DFT results

an unsupported (111) nanosheet comprising 2 cationic layers of orthorhombic Pca21-HfO2 (spontaneous polarization along c, positive termination takes up 1 OH⁻ and negative termination 1 H⁺, both per 45 Å²) was studied in r2SCAN+rVV10 (remark: not checked against measurements), where its mean length of the bonds from OH to its 2 coordinating metal ions at the negative polar termination equals 2.19 Å and its mean net charge from Bader analysis of OH with 2 cation neighbours on the polarisation's negative face equals -0.70 e. gaseous IrO4⁻ (triplet, anion of: iridium tetroxide) was studied in ωB97X-D3(BJ), where its stockholder (Hirshfeld) charge on Ir equals 0.66 e, its Hirshfeld (stockholder) charge of each O atom equals -0.41 e, its integrated spin density on the Ir atom (Hirshfeld partitioning) equals 0.87 and its spin population (Hirshfeld) of each oxygen atom equals 0.28. An H atom (neighbours Ga at 1.62 Å (which has 3 O), Ga at 1.88 Å (3 O); nearest O at 2.63 and 2.64 Å; H at 2.26 Å) at an O vacancy holding two H (charge 0; as two H on metals; the missing O was bonded to 2 Ga and 1 Zn; nearest metals Ga at 1.7 Å, Ga at 1.9 Å, Zn at 2.0 Å, Zn at 3.8 Å and In at 3.9 Å) in am-InGaZnO4 was studied in DFT-r2SCAN (remark: such values missed their lab check, which had only other elements; a learned potential made the glass), where its quadrupolar coupling C_Q(²H) equals 0.072 MHz and its quadrupolar asymmetry parameter ηQ equals 0.25. Within r2SCAN + SOC, orthorhombic intermetallic CaAuCd (#62) (after r2SCAN structural relaxation, unit cell with b < a < c) is found to have a ballistic conductance per unit area across the (111) plane of 0.448 ×10¹⁵ S/m².